First-principles data

Compound, Symmetry, Case, Functional, Remark, Result, experiment
Ti2InB6, R-3m, -, GGA-PBEsol, -, N(E) within ~0.2 eV of EF 0.203 states/eV per atom; G_VRH 170.8 GPa; E_VRH 407.9 GPa; c11 522.7 GPa; c12 117.5 GPa; c13 93.50 GPa, -
BaSbAs, Amm2, -, vdW-DF, doubtful, N(E) within ~0.2 eV of EF 0.312 states/eV per atom, -
Ti2AuB2, No. 65, -, LDA, -, N(E) within ~0.2 eV of EF 0.400 states/eV per atom, -
SrNiAuCd, R3m, +1.5% biaxial strain in the (11-20) plane, r²SCAN, -, N(E) within ~0.2 eV of EF 0.434 states/eV per atom; Fermi velocity averaged over the Fermi surface 5.562 10⁵ m/s; E_strained − E_unstrained 1.779 meV per atom; mean biaxial stress (tension positive) 0.934 GPa, -
Mo3Rh2Ni, P-6m2, -, vdW-DF-cx, -, N(E) within ~0.2 eV of EF 0.947 states/eV per atom, -
Mn3Si, No. 223, -, r2SCAN-L, -, N(E) within ~0.2 eV of EF 1.363 states/eV per atom; near-EF spin polarization 45.21 %; largest atomic spin magnetic moment 0.978 Bohr magnetons, "Mn3Si (DO3, Fm-3m): ordered moment 1.72 μB (for Mn, B site)"
Hf4ZnInN2, No. 187, -, TM, -, N(E) within ~0.2 eV of EF 0.318 states/eV per atom, -
HfZr3CN2, No. 44, -, mTASK, -, N(E) within ~0.2 eV of EF 0.534 states/eV per atom, -
SrPdAg4, No. 216, -, r2SCAN+SOC, -, N(E) within ~0.2 eV of EF 0.228 states/eV per atom, -
CoMo, Pm-3m, -, HSE, not the ground state, N(E) within ~0.2 eV of EF 0.559 states/eV per atom; near-EF spin polarization 8.00 %; largest atomic spin magnetic moment 2.021 Bohr magnetons, -
HfSiCSn, No. 156, keeping the GeSiCSn lattice, optB88-vdW, -, N(E) within ~0.2 eV of EF 0.163 states/eV per atom; Fermi velocity averaged over the Fermi surface 5.704 10⁵ m/s, -
Sc6Ga2C, No. 225, -, LDA, "doubtful: the average over energy may be far from the value at the Fermi level itself, and can even change the other way", N(E) within ~0.2 eV of EF 0.729 states/eV per atom, -
Mg2Hf2Zr, No. 139, -, rev-vdW-DF2, -, N(E) within ~0.2 eV of EF 0.702 states/eV per atom, -
LaCuO3, No. 167, -, HSE, -, N(E) within ~0.2 eV of EF 0.196 states/eV per atom, -
Ti2PdSb3, No. 115, -, r2SCAN+SOC, -, N(E) within ~0.2 eV of EF 0.629 states/eV per atom, -
TiSi, No. 123, -, LDA, -, N(E) within ~0.2 eV of EF 0.490 states/eV per atom; Fermi velocity averaged over the Fermi surface 5.095 10⁵ m/s, -
MgRh5, No. 189, -, HSEsol, -, N(E) within ~0.2 eV of EF 0.572 states/eV per atom, -
TaRh4Al5, P4/mmm, -, LDA, -, N(E) within ~0.2 eV of EF 0.309 states/eV per atom, -
hcp Au, No. 194, "uniaxially strained by +1% along [11-20], zero transverse strain", r2SCAN+D3(BJ), -, N(E) within ~0.2 eV of EF 0.278 states/eV per atom; Fermi velocity averaged over the Fermi surface 13.96 10⁵ m/s, -
Ti2CuAl3, No. 65, -, LDA (VWN), -, N(E) within ~0.2 eV of EF 0.560 states/eV per atom, -
Hf2RhPt3, P4mm, -, r2SCAN+rVV10, -, N(E) within ~0.2 eV of EF 0.734 states/eV per atom, -
VSe2, No. 160, under 2 GPa pressure, LDA, -, N(E) within ~0.2 eV of EF 0.908 states/eV per atom; Fermi velocity averaged over the Fermi surface 2.032 10⁵ m/s; near-EF spin polarization -13.83 %; largest atomic spin magnetic moment 0.365 Bohr magnetons, -
LaIrAl3, I4mm, on the lattice of LaIrGa3, r²SCAN, -, N(E) within ~0.2 eV of EF 0.596 states/eV per atom, -
rock-salt InSe, Fm-3m, -, OFR2, -, N(E) within ~0.2 eV of EF 0.493 states/eV per atom; Fermi velocity averaged over the Fermi surface 8.379 10⁵ m/s, -